{"formula": "RuNi2Al3", "sg": "P4/mmm", "xc": "PBEsol", "heat of formation [eV/atom]": -0.68}
{"formula": "Au4Al", "sg": "I4/m", "xc": "PBEsol", "heat of formation [eV/atom]": -0.22}
{"formula": "rhombohedral Al2CaP2", "sg": "R-3m, #166", "xc": "optB88-vdW", "remark": "doubtful: it includes the strain energy of another functional's geometry", "heat of formation [eV/atom]": -0.91}
{"formula": "La2GaTe", "sg": "R-3m", "xc": "PET-MAD-S 1.6 (machine-learned potential)", "heat of formation [eV/atom]": -1.16}
{"formula": "monoclinic NiIr2Co2", "sg": "Cm, #8", "xc": "PET-OMat-S (machine-learned potential)", "heat of formation [eV/atom]": 0.02}
{"formula": "hexagonal V4GePN2", "sg": "P-6m2, #187", "xc": "HSE06", "heat of formation [eV/atom]": -0.86}
{"formula": "orthorhombic Mg2PbS2Se", "sg": "Cmc21, #36", "xc": "HSE06", "heat of formation [eV/atom]": -1.16}
{"formula": "tetragonal AlNi6Ta", "sg": "P4/mmm, #123", "xc": "MACE-MPA-0 (machine-learned potential)", "heat of formation [eV/atom]": -0.43}
{"formula": "Ti2Ni2Si", "sg": "Immm", "xc": "r2SCAN+rVV10", "remark": "doubtful: it includes the strain energy of another functional's geometry", "heat of formation [eV/atom]": -0.59}
{"formula": "hexagonal ZrYB4", "sg": "P6/mmm, #191", "xc": "r2SCAN+rVV10", "heat of formation [eV/atom]": -0.89}
{"formula": "trigonal Al2GaCu2", "sg": "P-3m1, #164", "xc": "TM", "heat of formation [eV/atom]": -0.10}
{"formula": "K2NaP", "sg": "F-43m", "xc": "MACE-MPA-0 (machine-learned potential)", "heat of formation [eV/atom]": -0.20}
{"formula": "rhombohedral ScCdAsS", "sg": "R3m, #160", "xc": "r²SCAN", "heat of formation [eV/atom]": -1.02}
{"formula": "orthorhombic Al4Cu2Ir", "sg": "Cmmm, #65", "xc": "r²SCAN", "heat of formation [eV/atom]": -0.54}
{"formula": "AuScS2", "sg": "R-3m", "xc": "r²SCAN", "heat of formation [eV/atom]": -1.41}
{"formula": "trigonal In2Pd3Ni", "sg": "P-3m1, #164", "xc": "HSE06", "heat of formation [eV/atom]": -0.50}
{"formula": "tetragonal Ta2HfN", "sg": "P4/nmm, #129", "xc": "r²SCAN", "heat of formation [eV/atom]": -0.91}
{"formula": "orthorhombic NbTa2AsP2", "sg": "Amm2, #38", "xc": "PET-OMAD-S (machine-learned potential)", "heat of formation [eV/atom]": -0.91}
{"formula": "Zr2RuGe", "sg": "P21/m", "xc": "r2SCAN+rVV10", "heat of formation [eV/atom]": -0.71}
{"formula": "trigonal Sn2AuRh", "sg": "P-3m1, #164", "xc": "r2SCAN+rVV10", "heat of formation [eV/atom]": -0.35}
{"formula": "orthorhombic ordered In0.25Ga0.75Sb", "sg": "Pmm2, #25", "xc": "WC", "remark": "doubtful: it includes the strain energy of another functional's geometry", "heat of formation [eV/atom]": -0.11}
{"formula": "orthorhombic Na2KH2F", "sg": "Amm2, #38", "xc": "vdW-DF-cx", "heat of formation [eV/atom]": -1.15}
{"formula": "rhombohedral Ta2VN3", "sg": "R32, #155", "xc": "LAK", "heat of formation [eV/atom]": -1.24}
{"formula": "tetragonal Mn2B", "sg": "I4/mcm, #140", "xc": "SevenNet-0 (machine-learned potential)", "heat of formation [eV/atom]": -0.44, "lab value": "formation enthalpy = -91.6 kJ/mol, or -0.316 eV/atom (tetragonal, 298 K)"}
{"formula": "tetragonal BaCsAs", "sg": "P4/nmm, #129", "xc": "PET-OMAD-S (machine-learned potential)", "heat of formation [eV/atom]": -0.75}
{"formula": "tetragonal AlZn2LiS4", "sg": "I-42m, #121", "xc": "vdW-DF-cx", "remark": "doubtful: it includes the strain energy of another functional's geometry", "heat of formation [eV/atom]": -1.14}
{"formula": "trigonal Pt2HfSe3Te3", "sg": "P3m1, #156", "xc": "r2SCAN+D3(BJ)", "heat of formation [eV/atom]": -0.60}
{"formula": "AuSiAs", "sg": "R3m", "xc": "SCAN", "remark": "doubtful: it includes the strain energy of another functional's geometry", "heat of formation [eV/atom]": -0.12}
{"formula": "rhombohedral CdSiS3", "sg": "R-3, #148", "xc": "vdW-DF-C09", "heat of formation [eV/atom]": -0.73}
{"formula": "LaNi2Ag3", "sg": "P6/mmm", "xc": "HSE06", "heat of formation [eV/atom]": -0.07}
{"formula": "cubic AlZrSr2O6", "sg": "Fm-3m, #225", "xc": "HSE06", "remark": "doubtful: it includes the strain energy of another functional's geometry", "heat of formation [eV/atom]": -2.95}
{"formula": "CaLaGaSi", "sg": "Amm2", "xc": "PET-MAD-S 1.6 (machine-learned potential)", "heat of formation [eV/atom]": -0.70}